LiHg2GaSe4 (I-4, No. 82) by HSE06 => calculated bandgap energy 1.49 eV
Cu2CdSnS4 (Ama2, No. 40) by PBEsol => calculated bandgap energy 0.00 eV [experimental value: Cu2CdSnS4 (tetragonal, I-42m): band gap 1.38 eV]
Mg2ScN (R-3m, No. 166) by HSE06 => calculated bandgap energy 0.00 eV
CsTlTcFCl5 (Imm2) by SCAN+rVV10 => calculated bandgap energy 0.00 eV
Sc8AsP3Te4 (R-3m), on the lattice of Sc8AsP3Se4 by HISS => calculated bandgap energy 0.00 eV
Sr2CoGe (R3m, No. 160), under uniaxial strain of +1% in the [0001] direction by r2SCAN+rVV10 => calculated bandgap energy 0.00 eV
CrWO4 (P-1, No. 2) by PBEsol => calculated bandgap energy 0.00 eV
Si4Ge3Sn (Pmm2) by GW (G0W0@PBE) => calculated bandgap energy 0.83 eV